DFT results

[B3LYP-D4/C-PCM with no outer waters] [MoO(C6H4O2)(OH)(H2O)] in aqueous solution, distorted trigonal bipyramidal, doublet, ligand bound by 2 phenolic O; ligand, in any protonation state: catecholate: highest ν_harm = 3783 cm-1
[B3LYP-D4/C-PCM with no outer waters] [Ga(NH2OH)3(H2O)3]3+ (solvent: water), octahedral, singlet, ligand bound by 3 O on N, protonated at amine N ×3; ligand, in any protonation state: hydroxylamine: highest ν_harm = 3796 cm-1